{"compound": "Ce-substituted ZrO2 (monoclinic, P21/c) with a Ce cation fraction of 6.25%", "system": "clamped to the polar phase's (111) plane at +1% biaxial strain, in its own lowest orientation, one quasi-random Zr30Ce2O64 cell", "method": "r2SCAN+rVV10", "⟨Z*⟩ of Ce [e]": 5.65, "⟨Z*⟩ of Zr [e]": 5.35, "⟨Z*⟩ of O [e]": -2.68}
{"compound": "Ce-doped tetragonal HfO2 (P42/nmc) with 12.5% of the cation sites substituted", "system": "clamped to the polar phase's (001) plane at 0% biaxial strain, in its own lowest orientation, one quasi-random Hf28Ce4O64 cell", "method": "r2SCAN+rVV10", "remark": "the tetragonal cell is distorted, and is tetragonal only on average", "⟨Z*⟩ of Ce [e]": 5.36, "⟨Z*⟩ of Hf [e]": 5.28, "⟨Z*⟩ of O [e]": -2.65}